Calculated properties

Formula & Symmetry & System & Method & Formation energy per atom [eV atom⁻¹] & observed \\
\hline
CuMgCoO3 & No. 8 & - & r2SCAN+U & -1.67 & - \\
monoclinic Cu2SiS3 & Cc & - & DFT-r2SCAN & -0.55 & - \\
C3Sb4 & P-1 & - & r2SCAN+rVV10 & 0.03 & - \\
Rh2SiSe5 & C2/m & - & r2SCAN+rVV10 & -0.57 & - \\
Co2NiPt & P4/mmm & - & DFT-r2SCAN & -0.10 & - \\
Ag3VO4 & No. 148 & - & DFT-r2SCAN & -1.20 & - \\
BiGaO2 & P-3 & - & r2SCAN+rVV10 & -1.53 & - \\
Mn6Fe2W3O18 & P1 & - & r2SCAN+U & -2.07 & - \\
PdSi3 & No. 26 & without spin polarization & DFT-r2SCAN & -0.22 & - \\
Ni3Fe2TeO9 & No. 158 & - & r2SCAN+U & -1.38 & - \\
delafossite CuGaO2 & No. 166 & - & r2SCAN+U+rVV10 & -1.61 & - \\
LaTaCuSi & No. 65 & - & DFT-r2SCAN & -0.43 & - \\
Bi2O3 & No. 199 & - & DFT-r2SCAN & -1.19 & Bi2O3 (P21/c): formation enthalpy -573.9 kJ/mol \\
GdV & No. 129 & - & DFT-r2SCAN & 0.20 & - \\
MnSc2HfSe6 & C2/m & - & r2SCAN+rVV10 & -1.62 & - \\
ScSn3Bi5 & No. 1 & - & r2SCAN+rVV10 & -0.13 & - \\
Y4MnN5 & No. 12 & - & DFT-r2SCAN & -1.68 & - \\
Cu3Ti2Os2O12 & No. 201 & - & r2SCAN+U & -1.75 & - \\
Y2CoSe2F4 & No. 6 & - & r2SCAN+rVV10 & -3.12 & - \\
SrCu4O3 & No. 12 & - & DFT-r2SCAN & -1.07 & - \\
Zr3C & No. 146 & - & DFT-r2SCAN & -0.53 & - \\
Cr2Mo2Te5 & No. 194 & - & r2SCAN+rVV10 & -0.20 & - \\
MgSi & Cmcm & no spin & DFT-r2SCAN & 0.12 & - \\
Bi4Se5 & No. 11 & - & DFT-r2SCAN & -0.39 & - \\
RhSeF & P63mc & - & DFT-r2SCAN & -1.13 & - \\
Mn2Tl3As2 & No. 139 & - & DFT-r2SCAN & -0.25 & - \\
Fe12Co2P7 & No. 174 & - & DFT-r2SCAN & -0.34 & - \\
Si3S7 & No. 164 & - & r2SCAN+rVV10 & -0.59 & - \\
BaAuGaSe3 & No. 20 & - & DFT-r2SCAN & -1.13 & - \\
MgInO2 & No. 59 & - & DFT-r2SCAN & -2.22 & - \\
Ca5CAs2 & No. 166 & - & DFT-r2SCAN & -0.68 & - \\
NbInSn & No. 43 & - & DFT-r2SCAN & -0.04 & - \\